Within r2SCAN+rVV10, rhombohedral BiSb [R-3m] is found to have a Vzz at the Bi nucleus of -10.3 ×10²¹ V/m², an EFG asymmetry parameter η at the Bi site of 0.00, a magnitude of e²qQ/h at the Bi site of 105 MHz, a highest Bi NQR frequency of 17.5 MHz, a Vzz at the Sb nucleus of -4.57 ×10²¹ V/m² and an EFG asymmetry parameter η at the Sb site of 0.00.
cubic YInF6 [Fm-3m] was studied in r2SCAN, where its Vzz at the Y nucleus equals 0.00 ×10²¹ V/m², its Vzz at the In nucleus equals 0.00 ×10²¹ V/m², its Vzz at the F nucleus equals 8.89 ×10²¹ V/m² and its EFG asymmetry parameter η at the F site equals 0.00.